Computed values

Q: What does r²SCAN give for a C dangling bond (backed by three C, a C on a Si site of the top layer) with added NH2 near the interface of SiO2 on the polar faces of 4H-SiC (model 4) (1.1 Å into the 4H-SiC from interface 1, the Si face, (0001), of 4H-SiC against SiO2) (remark: one site in one model; the site was built around H, so may be tight; a lower structure may be missing; its depth differs with its charge; not checked against measurements)?
A: The passivation reaction energy (negative if exothermic) exchanging atoms with N2 molecules and H2 molecules (Fermi level at mid-gap of 4H-SiC) is -1.74 eV and the reaction energy for defect + NH3 → passivated defect + 1/2 H2 (negative if exothermic), Fermi level at midgap of 4H-SiC is -0.75 eV.

Task: estimate the DD-r2SCAN result for a zinc–tellurium divacancy (V_Zn–V_Te) in zinc telluride (ZnTe) (F-43m) (in its lowest form at each charge) (remark: not checked against measurements).
Answer: algebraically smallest eigenvalue of Pij, the elastic dipole tensor, in the -2 charge state with EF at the valence-band edge (positive if the crystal expands) -14.6 eV, intermediate principal value of the elastic dipole tensor (positive = expansive) for charge state -2, Fermi level at the VBM -8.6 eV and maximum principal elastic dipole, charge -2, EF − E_VBM = 0 (positive for expansion) -7.2 eV

Q: What does r2SCAN on HSE06 geometries give for the Mg-C pair (Mg_Si–C_Si) in 4H-silicon carbide (4H polytype, charge 0, spin 1, on the hexagonal site of Si and the quasi-cubic site of Si, about C1 symmetry, nucleus: Si with 4 C at 1.86 to 1.89 Å, 1.86 Å from the atom with the most spin) (remark: the ground state is unsure)?
A: The spin density integrated over the atom's Voronoi cell is 0.004 electrons.

Task: estimate the harmonic transition-state theory on rev-vdW-DF2 result for the reaction RuO(EtCp)* → RuO* + (EtCp)* on Ru(10-15) (remark: this method missed its lab check on barriers; an adsorbate's ring lies on the surface, and has nearly left its metal; the barrier may be too low, as DFT didn't follow the whole path).
Answer: log₁₀ of the forward rate constant kf (s⁻¹) at 200 °C 8.8, log₁₀ of the forward rate constant kf (s⁻¹) at 300 °C 9.6 and log₁₀ of the forward rate constant kf (s⁻¹) at 400 °C 10.1

Q: What does RPBE give for B hopping along the coincidence-site interface of Ir(111) with Si-terminated cubic 3C-SiC(111) (matched at 4:3 surface cells, rotated by 30°, SiC strained by 1.9% and 1.9%) (remark: the same calculation in r2SCAN missed its lab check; an idealized interface)?
A: The activation energy Q for diffusion parallel to [-101], incl. any defect formation is 1.99 eV, the activation energy Q for diffusion parallel to [1-21], incl. any defect formation is 1.99 eV, the activation energy in the easiest direction minus the bulk value is -0.27 eV and the ΔQ + E_seg for the direction of lowest activation energy, with ΔQ = Qgb − Q_bulk is -1.32 eV.

Q: What does G0W0@ωB97X-D3(BJ)//ωB97X-D3(BJ) give for gaseous Co(CO)2(NO)(NMe3) (name: dicarbonyl(nitrosyl)(trimethylamine)cobalt) (remark: not checked against measurements; spin-contaminated)?
A: The negative of the energy of occupied level 31 relative to vacuum, counted from the highest, degenerate levels grouped is 34.7 eV.

Task: estimate the r2SCAN on r2SCAN+rVV10 geometries result for a surface Co atom (bonded to 9 Co, and to Br of the adsorbate; 0.1 Å above the adsorbate-free surface's top heavy atom; one of 6 alike) beside reacted Br2 (split into 2 × Br (on Co)) on pristine Co(0001) (coverage 1.19 per nm²) (remark: other products may be lower).
Answer: atoms-in-molecules (AIM) charge on Co in the ground state 0.09 e, Bader charge on Co in the core-hole state, including the charge of the hole -0.03 e, ground-state μ_spin(Co) 1.83 Bohr magnetons and Co local magnetic moment (spin part, with core hole) 0.52 Bohr magnetons

Q: What does GGA-PBEsol give for bulk diffusion of O in Rh (remark: the same calculation in r2SCAN missed its lab check)?
A: The total activation energy for diffusion is 1.48 eV.

Q: What does rev-vdW-DF2 give for Si3H8 adsorbed on Si-terminated PtSi(011) (axes b < a < c) precovered with 15.8 Si per nm² (1.58 nm² cell) (remark: this method missed its lab check on clean surfaces; the search may have missed a lower arrangement of the layer)?
A: The adsorption energy E_ads (negative = bound) is -0.56 eV and the change in adsorbate binding energy from the clean surface (positive = weakened, negative = strengthened) is -0.08 eV.

Task: estimate the ωB97M-V/SMD//B3LYP-D4 result for the aqueous cleavage of the Hf-O bond of Hf(OH)3-OZr(OH)3 (a cluster model of doped or mixed HfO2) by H2O2 (keeping its O-O bond) (3 further explicit waters, etchant at 1 mol/L, a path on which the metal first binds the new group) (remark: this method missed its lab check; includes the metal's uptake of water; the metal may hold too few waters; forms with a further bridge, which can be much lower, were left out).
Answer: electronic energy of the fourth transition state relative to the separated reactants (Hf-O breaks and H transfer) -125.8 kJ/mol

Task: estimate the r2SCAN+rVV10 result for the band of the symmetric Mo-C stretch of C bonded to Mo and O (mixed with the skeletal bend at C bonded to Mo and O; one mode per cell) at the reacting site after the step Mo(CO)6 → Mo(CO)5* + CO* on bare Cu(111) surface (0.9 nm² cell) (remark: such values missed their lab check in r2SCAN+rVV10; the product may have lower forms).
Answer: harmonic frequency 457 cm⁻¹

Q: What does HSE give for a Cr substitutional (Cr_C) in cubic diamond (carbon) (net spin 2 μB at charge 0 and 1 μB at charge -1)?
A: The charge-state transition level (0/-) referenced to the VBM is 4.10 eV and the charge-state transition level (0/-) under the CBM is 1.20 eV.

Q: What does DD-PBE0 give for an O vacancy in amorphous In-Ga-Sn-Zn oxide (In:Ga:Sn:Zn = 2:1:1:2) (Fermi level at the conduction band minimum, against ½O2) (remark: a learned potential made the glass; not checked against measurements; some of its traps are shallow in r2SCAN, and may ionise in a larger cell)?
A: The std. dev. of formation energy over sites, q = 0 is 0.44 eV.

Task: estimate the harmonic transition-state theory on optB88-vdW//rev-vdW-DF2 result for the elementary step MoOF4* → MoOF3* + F* on B-covered Mo(110) with 23.2 preadsorbed B atoms per nm² (1.12 nm² cell) (remark: the same calculation in rev-vdW-DF2 missed its lab check on clean surfaces' barriers; DFT didn't follow the whole path; may be too fast, as any rise to the separated fragments isn't counted).
Answer: log₁₀ of the forward rate constant kf (s⁻¹) at 200 °C 10.7, log₁₀ of the forward rate constant kf (s⁻¹) at 300 °C 10.9, log₁₀ of the forward rate constant kf (s⁻¹) at 400 °C 11.1 and log10 of the reactive sticking coefficient at 300 °C -0.2

Q: What does ωB97M-V with measured sublimation enthalpies and rev-vdW-DF2's formation energy of the solid give for the growth of solid Ti5Si3 from vapor-phase reactants (5 TiI4 + 23 SiH3N(CH3)2 → Ti5Si3 + 23 CH3NCH2↑ + 20 SiH3I↑ + 16 H2↑) (remark: this method missed its lab check)?
A: The reaction enthalpy ΔH at T = 298 K is 28.64 eV.

Task: estimate the LDA on r2SCAN+rVV10 geometries result for a RuAl(110)/FE-Hf0.5Zr0.5O2(001) (Pca2_1)/RuAl(110) junction at zero bias (short circuit) (8 cation planes thick, ordered alloy, CsCl-type RuAl strained to fit the film, abrupt single-domain model, polarization counted from cubic fluorite, with 1/2 O added and 1/2 H added for each outermost cation at its top interface, polarized away from the top interface) (remark: the same calculation in HSE06 missed its lab check).
Answer: n-type Schottky barrier with polarisation pointing away from the interface 1.33 eV, electron barrier Φe at the interface with positive bound polarization charge 1.41 eV, EF − EV at the interface that the polarisation points away from 2.67 eV and hole barrier Φh at the interface with positive bound polarization charge 2.58 eV

Q: What does r2SCAN+rVV10 give for Hf0.25Zr0.75O2 with the monoclinic P21/c structure, La acceptors on 12.5% of the cation sublattice, O-site vacancies (3.12%) providing charge compensation (stress-free, one quasi-random Zr21Hf7La4O62 cell)?
A: The mean atomic charge of La from Bader analysis is 2.15 e, the mean atomic charge of Zr from Bader analysis is 2.67 e, the mean atomic charge of Hf from Bader analysis is 2.72 e and the mean atomic charge of O from Bader analysis is -1.35 e.

Q: What does DD-PBE0 on HSE06 geometries give for Al on Zr's site next to Hf on Zr's site in monoclinic ZrO2 (P21/c) (charge 0, spin 1/2, about C1 symmetry, nucleus: O with 3 Zr at 2.03 to 2.18 Å, 2.97 Å from the atom with the most spin) (remark: a lower, rearranged state exists)?
A: The isotropic ¹⁷O hyperfine constant A_iso is -3.13 MHz, the anisotropic part b of the ¹⁷O hyperfine interaction (A∥ = a_iso + 2b) is -3.86 MHz, the nuclear quadrupole coupling constant of ¹⁷O is -0.93 MHz and the spin density integrated over the atom's Voronoi cell is 0.021 electrons.

Task: estimate the RPBE ΔSCF on r2SCAN+rVV10 geometries result for an N atom (in C6H18N3Ti; bonded to 2 C and Ti) of the adsorbed product of the step Ti(NMe2)4 → Ti(NMe2)3* + NMe2* on pristine Pd(111) (coverage 0.95 per nm²) (remark: not checked against measurements; the product may have lower forms).
Answer: N 1s binding energy shift with respect to N bound to 2 C and one Ti in gas-phase TDMAT (work function of the adsorbate-free surface added) 0.05 eV

Q: What does r²SCAN give for an O atom (bonded to 1 In and 3 Zn; 2.87 Å from the defect) at two interstitial H from a split H2 (charge 0; as one H on metal and a hydroxyl; the metals nearest to either H are Zn at 1.7 Å, Zn at 1.7 Å, Zn at 2.3 Å, Zn at 2.4 Å and Zn at 2.6 Å) in indium zinc oxide (amorphous, 1 In per 5 Zn) (remark: not checked against measurements; a learned potential made the glass; with the core hole its sign may differ)?
A: The initial-state contribution to the O 1s binding energy shift from the average over O atoms in the defect-free film is 0.74 eV and the initial-state ΔBE(O 1s) vs. the same atom without the defect is 0.28 eV.

Task: estimate the LAK result for the Al_Zr substitution in the TiN(001)/amorphous ZrO2/TiN(001) sandwich containing 5.2 extra O per nm² (2.5 Å from the electrode's outer plane at interface 1, at a site bonded to 1 N + 6 O, 8.6×10¹³ per cm²) (remark: one site in one model; includes a wider rearrangement of the stack; not checked against measurements).
Answer: ΔHf at the electrode Fermi level vs. fcc Al and hcp Zr 2.06 eV

Task: estimate the r²SCAN result for an As substitutional on La (As_La) in rhombohedral lanthanum aluminate (R-3c).
Answer: nearest-neighbour As–O distance, charge state -2 1.97 Å and magnitude of the As displacement from its lattice site for defect charge -2 0.68 Å

Task: estimate the rev-vdW-DF2//r2SCAN+rVV10 result for the reaction La* + 3 F* + 3 iPrOH(g) → La vacancy + La(OiPr)3(g) + 3 HF(g) at a top La atom (originally bonded to 9 F) on LaF3(0001) (1.33 nm² cell) (remark: r2SCAN+rVV10 missed its lab check on which materials etch).
Answer: overall reaction energy per removed atom 7.15 eV

Q: What does harmonic transition-state theory on rev-vdW-DF2 give for the reaction Ni(acac)2* → Ni(CH3C(O)CHC(CH2)O)(acac)* + H* on Ni/Si-terminated NiSi(111) precovered with 3.9 CH3 per nm² (1.54 nm² cell, acac: acetylacetonate) (remark: this method missed its lab check on clean surfaces' barriers; may be too fast, as any rise to the separated fragments isn't counted)?
A: The log₁₀ of the forward rate constant kf (s⁻¹) at 200 °C is 2.2, the log₁₀ of the forward rate constant kf (s⁻¹) at 300 °C is 4.0 and the log₁₀ of the forward rate constant kf (s⁻¹) at 400 °C is 5.3.